Formula  Theory  C-N bond length in the transition state (breaking bond) [Å]  ν_imag of the transition state (magnitude, slab frozen) [cm-1]  net atomic Bader charges summed over the adsorbate in the transition state [e]  Zero-point vibrational energy correction to the forward reaction barrier [eV]
the reaction CHNH* → CH* + NH* on Al-terminated Ni2Al3(10-11)  rev-vdW-DF2  2.43  389  -2.77  -0.11
dissociation of adsorbed CH2NH into adsorbed CH2 and NH on the Al-terminated (110) surface of D0₂₃ ZrAl3  rev-vdW-DF2  2.07  420  -1.87  -0.13